Task: estimate the BLYP result for TaIr8 (space group I4/mmm) (remark: doubtful: it includes the strain energy of another functional's geometry).
Answer: ΔH<sub>f</sub> -0.23 eV/atom